compound	system	method	remark	average net Bader charge of 6 oxygen atoms at a distance of 1.9 Å from the defect centre [e]	average net Bader charge of 4 titanium atoms at a distance of 3.0 Å from the defect centre [e]	average net Bader charge of 2 titanium atoms at a distance of 3.7 Å from the defect centre [e]	average net Bader charge of 2 titanium atoms at a distance of 3.8 Å from the defect centre [e]	Bader charge of one O atom 3.9 Å from the defect center [e]	average net Bader charge of 2 oxygen atoms at a distance of 4.2 Å from the defect centre [e]
anatase (titanium(IV) oxide)	Ni-on-Ti substitution (NiTi), in the q = 0 charge state	r2SCAN	metastable, as the same atoms form a lower defect	-1.03	2.34	2.34	2.34	-1.17	-1.17